First-principles data

Cl4 I2 Rb2 Se1 (I4/m)
functional: TASK
harmonic mean of the directional hole effective masses: 1.785 m_0

Hg1 Mg4 O6 Zn1 (P$\bar{3}$m1)
functional: AM05
harmonic mean of the directional hole effective masses: 1.159 m_0

Cs2 Hg1 Se1 (Fm$\bar{3}$m)
functional: mTASK
remark: doubtful
harmonic mean of the directional hole effective masses: 1.658 m_0

As1 Ca2 H1 (P$\bar{3}$m1)
functional: LAK
remark: doubtful
harmonic mean of the directional hole effective masses: 0.928 m_0

SrPbSe2 (P4/mmm)
functional: WC
harmonic mean of the directional hole effective masses: 0.140 m_0
G$_{VRH}$: 27.14 GPa
E$_{Hill}$: 68.93 GPa
elastic stiffness c11: 86.62 GPa
elastic stiffness c12: 48.11 GPa

Cd1 Hg2 S4 Zn1 (I$\bar{4}$)
functional: DFT-r2SCAN
harmonic mean of the directional hole effective masses: 0.232 m_0
ω$_{max}$(Γ) of the simulation cell: 298.9 1/cm
energy relative to the composition-weighted average of CdHgS$_2$ and ZnHgS$_2$ in their I$\bar{4}$2d forms: 2.550 meV atom⁻¹

Fr3CsCuBr3 (Amm2)
functional: DFT-PBEsol
harmonic mean of the directional hole effective masses: 1.560 m_0
G$_{VRH}$: 4.96 GPa
E$_{Hill}$: 12.92 GPa
ω$_{max}$(Γ) of the simulation cell: 80.69 1/cm
energy relative to the composition-weighted average of Fr$_4$CuBr$_3$ and Cs$_4$CuBr$_3$ in their Cmmm forms: 1.050 meV atom⁻¹
Hill-averaged Poisson ratio: 0.302

Ca1 O2 Zn1 (P$\bar{4}$m2)
functional: DFT-r2SCAN
harmonic mean of the directional hole effective masses: 3.397 m_0

As4 Ca2 Cs3 Rb1 Sr2 (Fmm2)
functional: rev-vdW-DF2
harmonic mean of the directional hole effective masses: 0.892 m_0
energy relative to the composition-weighted average of Rb$_2$SrCaAs$_2$ and Cs$_2$SrCaAs$_2$ in their P$\bar{4}$m2 forms: 1.760 meV atom⁻¹

Al1 In4 P5 (Imm2)
functional: BEEF-vdW
harmonic mean of the directional hole effective masses: 0.182 m_0

Al3 Ga1 In2 Sb6 (P31m)
functional: TASK
harmonic mean of the directional hole effective masses: 0.177 m_0

GaAlAsSb (Pmc21)
functional: DFT-r2SCAN
harmonic mean of the directional hole effective masses: 0.173 m_0

Ba2 Cd1 O6 Se1 (Fm$\bar{3}$m)
functional: DFT-r2SCAN
remark: doubtful
harmonic mean of the directional hole effective masses: 1.508 m_0

Ge1 I2 Si1 Te2 (P$\bar{1}$)
functional: r2SCAN+D3(BJ)
harmonic mean of the directional hole effective masses: 0.361 m_0
ω$_{max}$(Γ) of the simulation cell: 408.5 1/cm
energy relative to the composition-weighted average of SiTeI and GeTeI in their C2/m forms: -0.379 meV atom⁻¹

Cl6 Ge1 Tl1 Y1 (P312)
functional: mBEEF
harmonic mean of the directional hole effective masses: 2.484 m_0

BaTl2S2Se2 (Cccm)
functional: AM05
harmonic mean of the directional hole effective masses: 0.655 m_0